| Crystal | Space group | Theory | Bulk modulus K [GPa] | expt. |
|---|---|---|---|---|
| rock salt lithium hydride | - | LDA | 41 | bulk modulus = 36 GPa (NaCl) |
| LiI | Fm-3m | PBEsol | 23 | bulk modulus = 19.16 GPa (rock salt, single crystal, 295 K, adiabatic, ultrasonic pulse) |
| ZrAu2 | I4/mmm | CHGNet 0.3.0 (machine-learned potential) | 113 | - |
| LiAg7 | Fm-3m | MACE-MPA-0 (machine-learned potential) | 73 | - |